Computed values

In the lab, YbCl2 (Pbca) shows a formation enthalpy of -800 kJ/mol (298 K). We ran rev-vdW-DF2 on orthorhombic YbCl2 [Pbca] and found that its formation energy is -2.44 eV per atom.